Q: What does rVV10 give for Nb3WS8 (Cm)?
A: The density of states within about 0.4 eV of the Fermi energy is 0.564 states/eV per atom.

Q: What does GGA-PBEsol give for Zr substituting for Hf (site 1 of 2) in Hf4MoC5 (R-3m) (1 in 16) (remark: doubtful: the cells may differ in a second way, such as a distortion that only some of them made, so their differences needn't come from the stated change)?
A: The density of states within about 0.4 eV of the Fermi energy is 0.235 states/eV per atom.

Q: What does r²SCAN give for trigonal PdTi6Sb2 (P31m)?
A: The density of states within about 0.4 eV of the Fermi energy is 0.832 states/eV per atom.

Task: estimate the MGGAC result for rhombohedral Al2W3NbN6 (R3).
Answer: density of states within about 0.4 eV of the Fermi energy 0.362 states/eV per atom

Task: estimate the r²SCAN result for gallium substituting for silicon (Ga_Si) (site 3 of 5) in monoclinic Si5C (P2/m) (on 1 of 20 sublattice sites).
Answer: density of states within about 0.4 eV of the Fermi energy 0.146 states/eV per atom

Q: What does r²SCAN give for Co3PdNi3 (R3)?
A: The density of states within about 0.4 eV of the Fermi energy is 0.978 states/eV per atom, the spin polarization around the Fermi energy is -73.77 % and the maximum spin magnetic moment on a single atom is 2.009 μB.

Task: estimate the LDA result for MgRhZn (Pm).
Answer: density of states within about 0.4 eV of the Fermi energy 0.270 states/eV per atom

Q: What does revTPSS give for cubic Os4Mo4V5Ta3 (P-43m)?
A: The density of states within about 0.4 eV of the Fermi energy is 0.501 states/eV per atom.

Q: What does BLYP give for rhombohedral ordered Hf1.5Zr0.5CN (R3m)?
A: The density of states within about 0.4 eV of the Fermi energy is 0.235 states/eV per atom.

Task: estimate the r2SCAN+rVV10 result for lithium substituting for silicon (Li_Si) in tetragonal Ni2HfSi2 (I4/mmm) (25% Li doping).
Answer: density of states within about 0.4 eV of the Fermi energy 0.605 states/eV per atom

Task: estimate the r2SCAN+rVV10 result for aluminum substituting for palladium (Al_Pd) in tetragonal NiPdGe (P4/nmm) (on 1 of 8 sublattice sites).
Answer: density of states within about 0.4 eV of the Fermi energy 0.373 states/eV per atom

Q: What does HSE give for aluminum substituting for silicon (Al_Si) (site 3 of 3) in tetragonal Ni3Co2Si10 (I4/mmm) (2.5% Al doping)?
A: The density of states within about 0.4 eV of the Fermi energy is 0.132 states/eV per atom.

Task: estimate the r2SCAN+D3(BJ)-ATM result for carbon substituting for silicon (C_Si) in tetragonal Ti2Si (I4/mcm) (on 1 of 8 sublattice sites).
Answer: density of states within about 0.4 eV of the Fermi energy 0.564 states/eV per atom

Q: What does LDA give for orthorhombic Al3Ti4 (Cmmm)?
A: The density of states within about 0.4 eV of the Fermi energy is 0.696 states/eV per atom.

Q: What does r2SCAN+rVV10 give for PtCoO2 (R-3m)?
A: The density of states within about 0.4 eV of the Fermi energy is 0.157 states/eV per atom.

Task: estimate the HISS result for a neutral Ni vacancy (site 3 of 3) in Zr2PdNi3In2 (P-4m2) (32-atom cell).
Answer: density of states within about 0.4 eV of the Fermi energy 0.485 states/eV per atom

Task: estimate the r²SCAN result for niobium substituting for iridium (Nb_Ir) in L10 IrV (P4/mmm) (on 1 of 16 sublattice sites).
Answer: density of states within about 0.4 eV of the Fermi energy 0.871 states/eV per atom

Q: What does rVV10 give for a neutral antimony-on-indium antisite defect (Sb_In) (site 1 of 2) in triclinic In2BiSb3Te9 (P1) (periodic cell with 30 atoms)?
A: The density of states within about 0.4 eV of the Fermi energy is 0.291 states/eV per atom.

Q: What does r²SCAN give for indium substituting for platinum (In_Pt) in L10 PtFe (on 1 of 16 sublattice sites)?
A: The density of states within about 0.4 eV of the Fermi energy is 0.584 states/eV per atom, the spin polarization around the Fermi energy is -56.40 % and the maximum spin magnetic moment on a single atom is 3.272 μB.

Task: estimate the HSE result for monoclinic Al3NiPt (P2_1/m).
Answer: density of states within about 0.4 eV of the Fermi energy 0.172 states/eV per atom

Task: estimate the mBEEF result for trigonal AlCr8Zr3 (P3m1).
Answer: density of states within about 0.4 eV of the Fermi energy 0.989 states/eV per atom

Q: What does LDA give for Zr3Se2Te4 (P-3m1)?
A: The density of states within about 0.4 eV of the Fermi energy is 0.306 states/eV per atom.

Task: estimate the GGA-PBEsol result for tetragonal Pd4HfMg3 (I4/mmm).
Answer: density of states within about 0.4 eV of the Fermi energy 0.533 states/eV per atom

Task: estimate the r2SCAN+rVV10 result for aluminum substituting for magnesium (Al_Mg) in tetragonal NiMgP (P4/nmm) (on 1 of 16 sublattice sites).
Answer: density of states within about 0.4 eV of the Fermi energy 0.502 states/eV per atom